{"formula": "MoO₂", "sg": "P6₃/mmc", "xc": "HSE06+D3", "net moment [μB/atom]": 0.00}
{"formula": "KHg2GaS4", "sg": "I222", "xc": "r2SCAN+rVV10", "net moment [μB/atom]": 0.00}